crystal & space group & method & remark & result \\
\hline
orthorhombic CuCrHfS$_4$ & Imma & DFT (r2SCAN) & - & formation enthalpy -1.25 eV per atom \\
tetragonal BaPbSeIF & P4/nmm & optB86b-vdW & - & average volume per atom 30.9 Å^3/atom \\
hexagonal MnFeGe(20$\bar{2}$1) & P$\bar{6}$2m & DFT (r2SCAN) & perhaps lowered by a distortion & surface energy γ 1.48 J/m² \\
tetragonal CoScCrO$_4$(110) & P4$_1$22 & DFT (r2SCAN) & - & surface energy γ 1.49 J/m² \\
orthorhombic BaPd$_5$ & Pnma & DFT (r2SCAN) & - & average volume per atom 20.6 Å^3/atom \\
hexagonal CsScO$_2$(0001) & P6$_3$/mmc & DFT (r2SCAN) & may be polar & surface energy γ 2.04 J/m² \\
monoclinic Hf(CO$_3$)$_2$ & P2$_1$/c & DFT (r2SCAN) & - & average volume per atom 12.8 Å^3/atom \\
trigonal Cu$_9$Pb$_2$Sn$_8$ & P$\bar{3}$m1 & DFT (r2SCAN) & - & calculated band gap 0.00 eV \\